Calculated properties

According to r2SCAN meta-GGA, RaPd2As (P4/nmm) has a volume of 25.4 Å³ per atom.
According to r2SCAN meta-GGA, ZrZnGe (I4/mmm) has a resistivity at 300 K of a square wire 8 nm wide in r2SCAN of 43.1 μΩ cm.
At the r2SCAN meta-GGA level, trigonal dilithium hexafluorozirconate shows a density of 3.69 g/cm³, an energy above competing phases of -10 meV/atom and a cohesive energy of 5.26 eV/atom.
At the DFT-LDA level, cadmium tin diphosphide (Pmc2_1) shows a density of 5.00 g/cm³. Experimentally, CdSnP2 (chalcopyrite, I-42d) has a density of 4.85 g/cm³ (298 K, X-ray).